Computed values

We ran r2SCAN on CaRhRuO6 (space group P-31c) (remark: may be too low, without LO-TO splitting) and found that its highest phonon frequency is 650 cm-1.